SnSc₃C₂ (space group P6₃/mmc, hexagonal) was studied in DFT-PBEsol, where its elastic stiffness c33 equals 184.2 GPa, its elastic stiffness c44 equals 56.95 GPa, its Poisson's ratio from the Hill-averaged bulk and shear moduli equals 0.316, its aggregate compressional wave velocity VP equals 5.767 km/s, its speed of sound (shear waves, polycrystal) equals 2.992 km/s and its ΘD (elastic) equals 394.3 K. Co₃PtNb₂ (space group R3̄m, rhombohedral) ([11̄00] axis strained uniaxially by +2%) was studied in LDA (VWN), where its N(E) within ~0.2 eV of EF equals 1.547 states/eV per atom. CSe2 (space group P42/mnm) was studied in HSE06+D3, where its average volume per atom equals 36 Å³ per atom. ordered Ba₀.₅Sr₀.₅Bi₂O₆ (space group C2/m, monoclinic) ((001)-plane biaxial strain: -0.8%) was studied in mBJ (remark: doubtful), where its directionally averaged hole effective mass (harmonic mean) equals 4.535 m_e. Within DFT-r2SCAN, Co7Pt (space group Fm-3m) (+3% biaxial strain in the (001) plane, other dimensions held) is found to have a magnetic moment of 1.7 μB/atom. Within SevenNet-l3i5 (machine-learned potential), PaAsTe (space group P4/nmm, tetragonal) is found to have an E_form of -1.0 eV per atom. SnMgP₂O₈ (space group C2/m, monoclinic) was studied in MACE-MPA-0 (machine-learned potential), where its E_form equals -2.4 eV per atom. Hg₂PbSTe₂ (space group Imm2, orthorhombic) (lattice fixed to that of PbCd₂STe₂) was studied in SCAN, where its computed direct band gap equals 0.704 eV.